Within r²SCAN, Ge₂LaPdRh (space group P4/nmm) is found to have a clean-limit coherence length (r2SCAN) of 2022 nm, a defect-free London length λ_L with the r2SCAN functional of 57 nm, a r2SCAN-calculated λ × mean-squared phonon energy of 88 meV² and a logarithmic average phonon frequency ω_log in r2SCAN of 11.9 meV. Within r²SCAN, AlNZr₂ MAX phase is found to have a clean-limit coherence length (r2SCAN) of 1817 nm, a London magnetic penetration depth of the defect-free crystal of 57 nm, a r2SCAN-calculated λ × mean-squared phonon energy of 367 meV² and a logarithmic average phonon frequency ω_log in r2SCAN of 24.4 meV.